Computed values

DFT-LDA run on Cs2CdClF3 (space group Immm) (remark: doubtful: it includes the strain energy of another functional's geometry) finished: ΔH_mix relative to Cs2CdCl4 (I4/mmm) and Cs2CdF4 (I4/mmm) = 87.66 meV/atom